Q: What does r²SCAN give for N solute at the Σ19(116)[1-10] symmetric tilt GB in bcc Mo (interstitial impurity, 3.27 impurity atoms per nm²)?
A: The shortest N-Mo distance is 2.14 Å, the Bader charge of the N solute is -1.52 e and the expansion normal to the boundary, relative to the clean one is 0.02 Å.

Task: estimate the r²SCAN+rVV10 result for the etch step (*O)2SiF2 + HF(g) → (*O)SiF3 + *OH (HF breaking the Si-O back bond; once the site has reacted with 1 HF) on amorphous SiO2 with 1.4 free OH per nm² (at the Si that starts bonded to F at 1.58, F at 1.58, O at 1.59 and O at 1.60 Å, whose 1.60 Å bond breaks, 1.45 nm² cell) (remark: not checked against measurements; one patch of a glass that a learned potential made; one site of one small amorphous model; the surface is metastable, as it has a lower form).
Answer: adsorption energy before reaction (negative if bound) -0.53 eV, reaction energy (from the separated reactants to the product) -0.42 eV and reaction energy (from the separated reactants to the product, at the best site found) -0.57 eV

Q: What does rev-vdW-DF2//r²SCAN+rVV10 give for the etch step (*Ge)(*GeH)(*Si)SiH + HF(g) + H2O(g) → (*Ge)(*GeH)(*Si)SiF + H2(g) + H2O(g) (HF replacing H, with H2O as the proton's relay) on Si0.5Ge0.5(100)(2×1) with one H per dimer atom (initial bond lengths at one Si site: Si–H 1.49 Å, Si–Si 2.36 Å, Si–Ge 2.40 and 2.45 Å, cell area 1.22 nm²) (remark: not checked against measurements; one random arrangement of the alloy)?
A: The co-adsorption energy of both molecules before reaction (negative if bound) is -0.67 eV, the reaction energy (from the separated reactants to the separated products) is -1.00 eV, the reaction energy (from the separated reactants to the adsorbed products, before desorption) is -1.34 eV and the desorption energy of both gaseous products is 0.34 eV.

Q: What does r²SCAN give for an O atom (bonded to 1 In and 3 Zn; 3.36 Å from the defect) at an O vacancy holding one H (charge -1; as H on metal; the missing O was bonded to 4 Zn; nearest metals Zn at 1.9 Å, Zn at 2.1 Å, Zn at 2.1 Å, Zn at 2.8 Å and Zn at 3.0 Å) in amorphous In-Ga-Zn oxide (In:Ga:Zn = 1:1:4) (remark: not checked against measurements; a learned potential made the glass; it may ionize in a larger cell; metals trap two of the electrons, and in HSE06 such forms are almost never as stable as charge +1; without the cell's charged background, about 0.2 eV higher per unit of positive charge; with the core hole its sign may differ)?
A: The initial-state O 1s binding-energy shift (relative to its element's mean in the defect-free film) is -0.10 eV and the initial-state O 1s binding-energy shift (relative to the same atom without the defect) is -0.21 eV.

Q: What does ωB97M-V//ωB97X-D3(BJ) give for gaseous Ta(iPr)F3 (name: trifluoro(isopropyl)tantalum) (remark: not checked against measurements)?
A: The adiabatic ionization energy (the cation is rearranged) is 6.68 eV.

Q: What does r²SCAN-D4//ωB97X-D3(BJ) give for the gas-phase ion-pair formation e⁻ + tBuI → CH3CICH3⁺ + CH3⁻ + e⁻ (parent molecule: tert-butyl iodide) (remark: not checked against measurements)?
A: The thermochemical threshold energy at 0 K is 10.56 eV.

Task: estimate the transition-state theory on r²SCAN-D4//PBE0-D3(BJ) with Lindemann falloff result for the gas-phase reaction Al(N(CH3)2)2(acac) → Al(CH3C(O)CHC(CH2)O)(N(CH3)2) + HN(CH3)2 (acac: acetylacetonate) (remark: the same calculation in ωB97M-V missed its lab check on main-group rates; the saddle lies below the separated products).
Answer: log10 of the rate constant in s⁻¹ (300 °C, in 100 Pa of N2) 1.3

Q: What does r²SCAN+SOC give for LiIrSn4 [I4/mcm] (r2SCAN structure)?
A: The mean Fermi velocity is 5.64 ×10⁵ m/s.

Task: estimate the RPBE on r²SCAN+rVV10 geometries result for an Mn adatom on suspended graphene with a V_4 vacancy (a C atom plus its three nearest neighbours) (remark: the same calculation in r2SCAN+rVV10 missed its lab check).
Answer: binding energy (at its deepest site, against the free atom, positive if bound) 2.43 eV and energy relative to an adatom on the pristine sheet (at its deepest site) -2.66 eV

Q: What does r²SCAN+rVV10//rev-vdW-DF2 give for the reaction MoH2* → MoH* + H* on Si-terminated Mo3Si(110) (remark: the same calculation in rev-vdW-DF2 missed its lab check)?
A: The activation barrier from the adsorbed reactant is 0.23 eV.

Q: What does transition-state theory on r²SCAN+rVV10 give for the reaction O-[C4H12NSi]* + HfCl4 → O-HfCl3* + [C4H12NSi]Cl* at a full inhibitor layer of bis(dimethylamino)dimethylsilane (bound by SiMe2(NMe2)2 + H* → SiC4H12N* + C2H7N; 2.3 per nm²), less one molecule per cell, on hydroxylated monoclinic ZrO2(-111) with 4.5 bridging OH nm⁻² (at a gas pressure of 10 Pa, in a 1.33 nm² simulation cell) (remark: not checked against measurements; the product can fall back, so it assumes a further step that takes 1 s; with estimated vibrations)?
A: The log10 of the net rate per site in s⁻¹, ignoring competing reactions (150 °C) is -17.2, the log10 of the net rate per site in s⁻¹, ignoring competing reactions (250 °C) is -13.8 and the log10 of the net rate per site in s⁻¹, ignoring competing reactions (350 °C) is -11.6.

Q: What does GGA-PBEsol give for zinc blende AlN doped with 33.3% Sc on the cation sites (fully relaxed, single Al32Sc16N48 SQS) (remark: not checked against measurements)?
A: The energy relative to the wurtzite phase is 50.6 meV per formula unit.

Q: What does transition-state theory with Eckart tunneling on ωB97M-V//ωB97X-D3(BJ) give for the gas-phase reaction of PtCl2(CO) with CH4 giving the oxidative-addition product PtH(CH3)Cl2(CO) (remark: this method missed its lab check on rates; may be far slower at low pressure)?
A: The log10 of the reaction probability per collision (100 °C, high-pressure limit) is -9.9, the log10 of the reaction probability per collision (200 °C, high-pressure limit) is -8.6, the log10 of the reaction probability per collision (300 °C, high-pressure limit) is -7.7 and the log10 of the reaction probability per collision (400 °C, high-pressure limit) is -7.0.

Q: What does HSE06 (partly with r²SCAN force constants) + T-matrix and Boltzmann transport give for the C vacancy in zinc blende silicon carbide (defect charge +2, carrier-phonon scattering not included) (remark: the same calculation in r2SCAN missed its lab check on dopants that give free carriers; the defect's scattering is probably a little low; may not be converged in the phonon mesh; from a small supercell, whose images affect the defect strongly; a lower structure may have been missed; this charge state may not be the stable one)?
A: The lattice thermal conductivity at 300 K (1e17 defects/cm³) is 539 W/(m K), the lattice thermal conductivity at 300 K (1e18 defects/cm³) is 520 W/(m K), the lattice thermal conductivity at 300 K (1e19 defects/cm³) is 421 W/(m K), the lattice thermal conductivity at 300 K (1e20 defects/cm³) is 233 W/(m K) and the lattice thermal conductivity at 300 K (1e21 defects/cm³) is 95.9 W/(m K).

Q: What does r²SCAN give for the 13 O atoms (those within 4 Å of the defect) at an O vacancy holding one H (charge +1; as H on metal; the missing O was bonded to 2 In and 1 Ga; nearest metals In at 2.1 Å, In at 2.4 Å, Zn at 2.6 Å, Ga at 2.7 Å and Zn at 3.1 Å) in amorphous mixed oxide of indium, gallium and zinc in the atomic proportions 2:1:1 (remark: not checked against measurements; a learned potential made the glass; without the cell's charged background, about 0.2 eV higher per unit of positive charge)?
A: The mean initial-state O 1s binding-energy shift (relative to the same atoms without the defect) is 0.07 eV.

Task: estimate the DD-PBE0 on HSE06 geometries result for the F-Zn pair (F_i–Zn_Si) in silicon (Si) (charge +1, spin 1, about Cs symmetry, nucleus: Si with 4 Si at 2.34 to 2.36 Å, 6.81 Å from the atom with the most spin, mean of 2 alike) (remark: the ground state is unsure; not fully relaxed; sensitive to the k-mesh; the isotropic part lacks core polarization).
Answer: isotropic ²⁹Si hyperfine coupling a -5.39 MHz and axial ²⁹Si hyperfine coupling b (A∥ = a + 2b) -2.54 MHz

Q: What does r²SCAN+rVV10 give for (001)-oriented polar orthorhombic Hf0.5Zr0.5O2 (space group Pca2_1) between short-circuited (110)-oriented molybdenum electrodes (bcc Mo strained to fit an ordered-alloy film of 8 cation layers, sharp interfaces, single domain, P defined relative to cubic fluorite, top-electrode interface with 100% Al substitution in the outermost cation layer and 1/2 O removed per substituent, poled toward the top electrode) (remark: not checked against measurements)?
A: The shift of the top interface's electron barrier from the stoichiometric interface's is -0.46 eV.

Q: What does r²SCAN give for La–Sc co-doped polar o-phase HfO2 (Pca2_1) with La on 3.12% and Sc on 3.12% of cation sites, compensated by vacancies on 1.56% of O sites (stress-free, one Hf30LaScO63 SQS, homogeneous ferroelectric reversal along the tetragonal-mediated path) (remark: the same calculation in r2SCAN+rVV10 missed its lab check; the tetragonal structure is distorted; real films switch at far lower fields)?
A: The intrinsic coercive field from the path's steepest slope (forward) is 17.9 MV/cm and the intrinsic coercive field from the path's steepest slope (backward) is 13.7 MV/cm.

Q: What does CCSD(T)//PBE0-D3(BJ) give for the gas-phase reaction Se(NEtMe)2 + NH3 → Se(NH2)(NEtMe) + HNEtMe (remark: not checked against measurements)?
A: The reaction enthalpy at 298 K is 16.8 kJ/mol.

Task: estimate the a collision-limit estimate on PBE0-D3(BJ) result for the gas-phase reaction Ge(SiH3)Cl3 → GeCl3 + SiH3 (remark: not checked against measurements).
Answer: log10 of an upper bound on the high-pressure rate constant in s⁻¹ (200 °C) -12.9, log10 of an upper bound on the high-pressure rate constant in s⁻¹ (300 °C) -7.4 and log10 of an upper bound on the high-pressure rate constant in s⁻¹ (400 °C) -3.6

Task: estimate the PW6B95-D3(BJ)//ωB97X-D3(BJ) result for the encounter complex in the gas-phase protolytic reaction of BCl3 with NH3 yielding BCl2NH2 and HCl (spin-zero state) (remark: not checked against measurements).
Answer: enthalpy at 298 K relative to the separated reactants -94.7 kJ/mol

Task: estimate the optB88-vdW//r²SCAN+rVV10 result for the reaction Ta(NMe2)5 → C10H29N5Ta* + H* (by C-H scission; Ta(NMe2)5 = pentakis(dimethylamido)tantalum) at a full inhibitor layer of bis(dimethylamino)dimethylsilane (bound by SiMe2(NMe2)2 → SiC6H17N2* + ½ H2; 1.9 per nm²) on bare ruthenium(0001) (1.57 nm² supercell) (remark: not checked against measurements; a product has no bond to the surface, and might desorb; the inhibitors move aside, over an unknown barrier).
Answer: reaction energy (from the separated reactants to the adsorbed products) 0.13 eV

Q: What does ωB97X-D3(BJ) give for gaseous RhOI2⁺ (triplet, rearranged, cation of: diiodooxorhodium)?
A: The Rh-O distance is 1.663 Å and the shortest Rh-I distance is 2.651 Å.

Task: estimate the r²SCAN ΔSCF on r²SCAN+rVV10 geometries result for a C atom (in C9H24HfN3; bonded to 3 H, N and Hf) of the adsorbed product of the step Hf(NEtMe)4 → Hf(NEtMe)3* + NEtMe* on clean (0001) surface of β-Si3N4 (0.67 nm⁻² coverage) (remark: its lab check passed, but had no case like this; the surface is metastable, as it has a lower form; the product may have lower forms).
Answer: core-level C 1s binding energy (from the vacuum level of the adsorbate-free surface, calibrated to one measured line) 292.68 eV

Task: estimate the r²SCAN+rVV10 result for the band of the O-H stretch of weakly hydrogen-bonded OH bonded to two Al (the higher in wavenumber of 2 such; 2 modes per cell) at the reacting site after the step O-H* + MoOCl4 → O-MoOCl3* + HCl on hydroxyl-terminated α-Al2O3(0001) (15.3 μ-OH/nm²) (cell area 1.4 nm²) (remark: not checked against measurements; the product may have lower forms).
Answer: infrared intensity (per cell, field normal to the surface) 130 km/mol

Q: What does r²SCAN+rVV10//rev-vdW-DF2 give for the dissociation of adsorbed SiH3SiH2SiH2 into adsorbed SiH3SiH2 and SiH2 on Si-terminated hexagonal MoSi2(10-11) (remark: not checked against measurements; a bond is so stretched that an adsorbate may be little more than its pieces)?
A: The reaction energy (each species adsorbed separately) is -0.73 eV.

Q: What does rev-vdW-DF2 give for orthorhombic Pd3 Si1 [Pnma, #62]?
A: The shortest Pd-Pd distance is 2.795 Å and the shortest Pd-Si distance is 2.366 Å.

Q: What does HSE give for substitutional defect Ag_Se in an unsupported 2H-MoSe2 sheet one monolayer thick (remark: such values missed their lab check)?
A: The transition level above valence band (+1/0) is 0.62 eV, the transition level below conduction band (+1/0) is 1.36 eV, the transition level relative to the vacuum level (+1/0) is -5.10 eV, the transition level above valence band (0/-1) is 1.44 eV, the transition level below conduction band (0/-1) is 0.54 eV and the transition level relative to the vacuum level (0/-1) is -4.28 eV.

Task: estimate the CCSD(T)//ωB97X-D3(BJ) result for the gas-phase dissociative ionization e⁻ + Te(vinyl)Cl → TeCl + C2H3⁺ + 2 e⁻ (remark: not checked against measurements).
Answer: thermochemical threshold energy at 0 K 11.23 eV

Q: What does CCSD(T)//ωB97X-D3(BJ) give for the gas-phase dissociation Mo(C4H6) → Mo + 1,3-C4H6 (ligand: butadiene) (remark: not checked against measurements; some of this molecule's thresholds have a large triples correction; a ground state's spin is unsure)?
A: The bond dissociation energy at 0 K is 1.16 eV.

Task: estimate the rev-vdW-DF2 result for surface decomposition of SiCl2CH3* to SiClCH3* + Cl* on the Si termination of TiSi2(111) in the C54 phase (remark: this method missed its lab check).
Answer: activation barrier from the adsorbed reactant 0.14 eV

Task: estimate the a collision-limit estimate on r²SCAN-D4//PBE0-D3(BJ) result for the gas-phase reaction ZnHEt → ZnH + Et (remark: not checked against measurements).
Answer: log10 of an upper bound on the high-pressure rate constant in s⁻¹ (200 °C) -10.1, log10 of an upper bound on the high-pressure rate constant in s⁻¹ (300 °C) -5.2 and log10 of an upper bound on the high-pressure rate constant in s⁻¹ (400 °C) -1.7